HSE run on wurtzite ZnO (P63mc), Ag on Zn's site next to Si on Zn's site finished: (+/2+) thermodynamic transition level above the valence band edge = 0.38 eV, (+/2+) thermodynamic transition level below the conduction band edge = 2.15 eV
HSE run on chalcopyrite-type BeSiP2, substitutional As impurity at the Si site (As(Si)) finished: (0/+) thermodynamic transition level above the valence band edge = 1.58 eV, donor ionization energy (0/+) = 0.29 eV
HSE run on c-indium oxide, substitutional Mo impurity at the In site (Mo(In)), 24d site (0.28, 0, 0.25) (remark: further charges may be stable) finished: (2+/3+) thermodynamic transition level above the valence band edge = 1.59 eV, (2+/3+) thermodynamic transition level below the conduction band edge = 1.00 eV
HSE run on BiTa7O19 (P-6c2), interstitial Ta finished: (3+/5+) thermodynamic transition level above the valence band edge = 3.64 eV, (3+/5+) thermodynamic transition level below the conduction band edge = 0.77 eV, (+/3+) thermodynamic transition level above the valence band edge = 3.90 eV, (+/3+) thermodynamic transition level below the conduction band edge = 0.51 eV